optB88-vdW//r2SCAN+rVV10 predicts that the reaction AlEt3 → AlEt2* + Et* (AlEt3 = triethylaluminium) at a full inhibitor layer of (dimethylamino)trimethylsilane (bound by SiMe3(NMe2) → SiC5H14N* + ½ H2; 2.0 per nm²) on bare W(110) slab (1.48 nm² cell) (remark: not checked against measurements) has a reaction energy (from the separated reactants to the adsorbed products) of -1.07 eV.
rev-vdW-DF2 gives scission of surface-bound CHCHC into surface-bound CHC and CH on the N/Ti termination of TiN(100) a C-C distance in the transition state (breaking bond) of 1.94 Å, a magnitude of the transition state's imaginary frequency (rigid slab) of 255 cm-1, a net Bader charge on the adsorbate in the transition state of -0.86 e and a zero-point correction to the forward barrier of -0.06 eV.
optB88-vdW//r2SCAN+rVV10 gives the reaction O-H* + Ru(EtCp)(NC4H4) → O-Ru(EtCp)* + pyrrole (Ru(EtCp)(NC4H4) = (ethylcyclopentadienyl)(pyrrolyl)ruthenium) on OH-terminated amorphous HfO2 (6.7 OH nm⁻²) (1.19 nm² cell) (remark: not checked against measurements; one patch of a glass that a learned potential made) a reaction energy (from the separated reactants to the adsorbed products) of -0.47 eV, a reaction energy (from the separated reactants to the separated products) of 0.24 eV, a reaction energy (from the separated reactants to the separated products, with the surface annealed) of 0.16 eV and a desorption energy of the gaseous product of 0.70 eV.
B2GP-PLYP-D3(BJ)//ωB97X-D3(BJ) gives the gas-phase dissociation BH(NMe2)2 → B(NMe2)2 + H (remark: not checked against measurements) a bond dissociation energy at 0 K of 4.43 eV.
HSE06 predicts that Al on Si's site next to interstitial Cu in α-quartz SiO2 in P3221 (charge -1, spin 1/2, about C2 symmetry, nucleus: O with 2 Si at 1.61 to 1.62 Å, 3.36 Å from the atom with the most spin, mean of 2 alike) (remark: this charge is never the stable one) has an isotropic ¹⁷O hyperfine coupling a of -6.14 MHz, an axial ¹⁷O hyperfine coupling b (A∥ = a + 2b) of -0.70 MHz, a quadrupole coupling eQVzz/h of ¹⁷O of -5.53 MHz, a field-gradient asymmetry η of 0.12, a net spin on the atom (in its Voronoi cell) of 0.010 electrons and a net s spin on the atom (in its PAW sphere) of 0.001 electrons.
ωB97M-V//r2SCAN+rVV10 with a CCSD(T) cluster correction gives the reaction O-H* + GaMe3 → O-GaMe2* + CH4 (first ligand exchange) on Si(100) (2×1) dimer surface, one OH and one H per dimer, OH on the same-side atom of successive dimers (1.18 nm² cell) (remark: not checked against measurements) an adsorption energy before reaction (negative if bound) of -0.95 eV, a reaction energy (from the separated reactants to the separated products) of -1.69 eV and a reaction energy (from the separated reactants to the adsorbed products, before desorption) of -1.58 eV.
HSE06-D3//r2SCAN+rVV10 predicts that EtOH adsorbed on hydroxylated monoclinic ZrO2(-111), with 4.5 bridging OH per nm² (coverage 0.75 per nm², intact) (remark: not checked against measurements; a bond of the surface opens) has an adsorption energy (negative if bound) of -1.44 eV.
HSE06 on r2SCAN+rVV10 geometries gives a freestanding (110)-oriented monoclinic Hf0.5Zr0.5O2 (P21/c) thin film with a thickness of 8 cation layers (Hf and Zr in alternate planes, at +1.5% biaxial strain, bare) (remark: not checked against measurements; the k-mesh can miss a band edge) an electron affinity (from the bulk band edge, face with the higher vacuum level) of 1.38 eV and an electron affinity (from the bulk band edge, face with the lower vacuum level) of 1.37 eV.
scalar-relativistic r2SCAN gives a single gas-phase pair of neutral B and Ga atoms (lowest electronic state found, the interaction energy over the bare nuclei's repulsion) (remark: not checked against measurements) a screening function (0.1 Å apart) of 0.486, a screening function (0.125 Å apart) of 0.422, a screening function (0.15 Å apart) of 0.366, a screening function (0.2 Å apart) of 0.277, a screening function (0.25 Å apart) of 0.214 and a screening function (0.3 Å apart) of 0.170.
LDA gives the rutile polymorph of TiO2 ((101) film strained 25% of the way to the lattice of RuO2, space group P21/c, the ideal rutile cell's axes, single domain at 0 K and fixed strain) (remark: the same calculation in r2SCAN+rVV10 missed its lab check; functionals disagree over twofold along one direction; undoped rutile TiO2 comes out much too soft) a lowest principal static permittivity of 172, a middle principal static permittivity of 190 and a highest principal static permittivity of 298.
ωB97M-V//PBE0-D3(BJ) gives the gas-phase reaction SiCl3(NHEt) → SiHCl3 + HN=CHMe (remark: not checked against measurements) an activation enthalpy at 298 K (one step) of 297.2 kJ/mol, a Gibbs energy of activation at 298 K and 1 bar (one step) of 300 kJ/mol, a Gibbs energy of activation at 500 K and 1 bar (one step) of 302 kJ/mol and a Gibbs energy of activation at 700 K and 1 bar (one step) of 305 kJ/mol.
harmonic transition-state theory on rev-vdW-DF2 gives the reaction SiHCH3* → SiCH3* + H* on Si-terminated C49-TiSi2(021) (axes a < c < b) (remark: this method missed its lab check on barriers) a log10 of the forward rate constant in s⁻¹ (200 °C) of 11.6, a log10 of the forward rate constant in s⁻¹ (300 °C) of 12.0, a log10 of the forward rate constant in s⁻¹ (400 °C) of 12.3 and a log10 of the backward rate constant in s⁻¹ (300 °C, per site at unit coverages) of 7.7.
ωB97M-V//PBE0-D3(BJ) gives the gas-phase reaction GeH2(NHMe2) → GeH2 + HNMe2 (remark: not checked against measurements) a bond dissociation enthalpy at 298 K of 116.3 kJ/mol, a Gibbs energy of reaction at 298 K and 1 bar of 70 kJ/mol, a Gibbs energy of reaction at 500 K and 1 bar of 39 kJ/mol and a Gibbs energy of reaction at 700 K and 1 bar of 9 kJ/mol.
B2GP-PLYP-D3(BJ)//ωB97X-D3(BJ) predicts that gaseous HfBr4 (name: hafnium tetrabromide) (remark: not checked against measurements) has a vertical ionization energy of 10.69 eV, an adiabatic ionization energy of 10.44 eV, a vertical electron affinity of 0.70 eV, an adiabatic electron affinity of 1.20 eV and an anion vertical detachment energy of 2.07 eV.
r2SCAN-D4//ωB97X-D3(BJ) predicts that formation of a rearranged SnH(SiH3)⁺ ion via e⁻ + SnH2(SiH3) → SnH(SiH3)⁺ + H + 2e⁻ in the gas phase (remark: not checked against measurements) has a thermochemical threshold energy at 0 K of 9.64 eV.
HSE06 gives Zn-Zr co-doped wurtzite GaN with 16.7% Zn and 16.7% Zr on the cation sites (stress-free, one quasi-random Ga32Zn8Zr8N48 cell, single domain) (remark: not checked against measurements) a piezoelectric constant e33 of 1.69 C/m², a piezoelectric constant e31 of -0.49 C/m², a piezoelectric constant e15 of -0.26 C/m² and a piezoelectric constant e31,f of a clamped film of -1.21 C/m².
GGA-PBEsol predicts that a Ti_Cu center in CuAl in C2/m, No. 12 (the 4i Cu site whose nearest neighbor is Al at 2.38 Å, cell with β = 125°) (remark: not checked against measurements) has a formation energy relative to that of Ti's most stable site (extreme Cu-rich limit, where a native defect costs no energy) of 0.75 eV, a formation energy relative to that of Ti's most stable site (extreme Al-rich limit, where a native defect costs no energy) of 0.39 eV and a formation energy relative to that of Ti's most stable site (chemical potentials midway between their two extremes) of 0.39 eV.
scalar-relativistic MP2 predicts that an isolated pair of neutral C and La atoms (lowest electronic state found, head-on collision, by centre-of-mass energy) (remark: not checked against measurements; less sure, as one determinant describes the pair poorly) has a distance of closest approach (at 30 eV) of 1.120 Å and a distance of closest approach (at 3000 eV) of 0.280 Å.
GGA-PBEsol predicts that the band of the Zn-O stretch of OH2 bonded to Zn (mixed with the skeletal bend at Zn bonded to four O; 4 modes per cell) on hydroxylated wurtzite ZnO(10-10), with 3.0 terminal OH, 3.0 bridging OH and 3.0 H2O per nm² (1.3 nm² cell) (remark: such values missed their lab check in r2SCAN+rVV10) has a harmonic wavenumber (intensity-weighted mean) of 395 cm-1.
RPBE on rescaled r2SCAN geometries gives a free-standing [110] NW (diameter 0.55 nm) of cobalt monosilicide (CoSi) in P213, No. 198 (14 atoms per repeat, as Co7Si7) (remark: partly reconstructed from the ideal cut) a density of states at the Fermi level of 1.03 states/(eV atom).
r2SCAN+rVV10//rev-vdW-DF2 predicts that the reaction RhCl(CO)2(g) → Rh(s) + 1/2 Cl2(g) + 2 CO(g) (remark: this method missed its lab check, putting depositions too far uphill) has an electronic reaction energy of 1.46 eV, a reaction free energy with each gas at 1 bar (200 °C) of 0.52 eV, a reaction free energy with each gas at 1 bar (300 °C) of 0.35 eV and a reaction free energy with each gas at 1 bar (400 °C) of 0.18 eV.
harmonic transition-state theory on r2SCAN+rVV10//rev-vdW-DF2 predicts that TaHI4* + H* → TaI4* + H2* on Al-terminated Al3Ta(110) (remark: the same calculation in rev-vdW-DF2 missed its lab check on barriers) has a log10 of the forward rate constant in s⁻¹ (200 °C, per site at unit coverages) of 0.0, a log10 of the forward rate constant in s⁻¹ (300 °C, per site at unit coverages) of 2.3, a log10 of the forward rate constant in s⁻¹ (400 °C, per site at unit coverages) of 3.9 and a log10 of the backward rate constant in s⁻¹ (300 °C, per site at unit coverages) of -0.4.
r2SCAN+rVV10 on rev-vdW-DF2 geometries gives an ordered monolayer of the phosphonic acid C18H39O3P (R-PO(OH)2 → RPO3H* + ½ H2, R = octadecyl) on bare Cu(100) (5.26 molecules per nm², 2 per cell) (remark: this kind of calculation missed its lab check; such changes were mostly too negative; a proton has passed between the heads, so the equation gives their average form) a change in work function on coating of -0.89 eV.
transition-state theory on r2SCAN+rVV10 gives the reaction Ru(tmm)(CO)3 → Ru(tmm)(CO)2* + CO (Ru(tmm)(CO)3 = tricarbonyl(trimethylenemethane)ruthenium) at a full inhibitor layer of butanal (bound by butanal → C4H8O*; 0.9 per nm²) on a-Si3N4 with 4.3 NH2/nm² and 4.3 NH/nm² (1.16 nm² cell, gas at 10 Pa) (remark: not checked against measurements; an unconfirmed saddle; its edge-sharing tetrahedra may be unusually reactive; one patch of a glass that a learned potential made; the slab has a lower form; with estimated vibrations) a Arrhenius activation energy of the reaction from the adsorbed state (250 °C) of 1.67 eV, a log10 of the prefactor of the reaction from the adsorbed state in s⁻¹ (250 °C) of 13.5, a log10 of the rate constant of the reaction from the adsorbed state in s⁻¹ (250 °C) of -2.5, a log10 of the reverse rate constant in s⁻¹ (250 °C) of 3.6 and a log10 of the reaction probability per collision (250 °C) of -13.9.
ωB97M-V/C-PCM//B3LYP-D4 gives the reaction of the OH⁻ anion with Si(CH3)(OH)2–NHSiH3 (model compound for SiCN) that cleaves the Si–N linkage in water (3 further explicit waters, etchant at 1 mol/L, an alternative to the lowest path found, associative path) (remark: this method missed its lab check; ωB97M-V's Si-N barriers are far below those from measured etch rates) a Gibbs energy barrier at 25 °C (largest rise from the reactants or any minimum reached first) of 68.6 kJ/mol.
HSE06-D3(BJ)//r2SCAN+rVV10 gives the reaction HfCl4* → Hf vacancy + HfCl4(g) at a top Hf atom (originally bonded to 6 F) on amorphous form of HfF4 (1.39 nm² cell) (remark: not checked against measurements; a state may be metastable; one site of one small amorphous model) a desorption energy of the etch product of 1.97 eV.
r²SCAN predicts that Li interstitial at the (111) ISF in gallium mononitride (GaN) in F-43m, No. 216 (charge +1) (remark: not checked against measurements) has a segregation energy (on the lowest site in the fault, negative if bound, from the side of the polar fault on which the guest's energy is lower) of 0.353 eV and a segregation energy (on the lowest site near the fault, negative if bound, from the side of the polar fault on which the guest's energy is lower) of -0.004 eV.
rev-vdW-DF2 gives an ordered monolayer of the sulfonic acid C4H10O3S (R-SO3H → RSO3* + ½ H2, R = butyl) on unmodified cobalt (0001) (3.81 molecules per nm², 1 per cell) (remark: this kind of calculation missed its lab check) a monolayer thickness (from the uncoated surface's top atom to the molecules', not counting H) of 6.6 Å.
r2SCAN+rVV10//rev-vdW-DF2 gives the reaction CH2C* → CH2* + C* on Si-terminated HfSi(210) (axes b < c < a) (remark: not checked against measurements; the surface itself rearranges) a reaction energy (each species adsorbed separately) of 0.85 eV.
HSE06 predicts that an amorphous Al2O3/bixbyite In2O3(001) heterostructure containing a near-interface Zn_In center with extra H (3.9 Å into the bixbyite In2O3 from interface 1) (remark: one site in one model) has a net spin moment (charge state +1) of 1 μB and a largest Hirshfeld spin of one atom, on O (charge state +1) of 0.78 μB.
ωB97M-V//ωB97X-D3(BJ) gives Ir(PF3)3⁺ → PF3⁺ + Ir(PF3)2 (gas phase) (remark: not checked against measurements) a dissociation energy at 0 K of 5.85 eV.
HSE06 (partly with r2SCAN force constants) + T-matrix and Boltzmann transport predicts that a C_Mg center in rock-salt magnesium monoxide (charge -2, 2 unpaired electrons, C relaxed off the site, like an interstitial beside a vacancy, no free-carrier scattering, 1e20 defects/cm³) (remark: the same calculation in r2SCAN missed its lab check on dopants that give free carriers; the defect's scattering is probably a little low; leaves out scattering by the defect's spin or reorientation) has a reduction of the lattice thermal conductivity at 300 K of 40 % and an added thermal resistivity at 300 K of 12 m K/kW.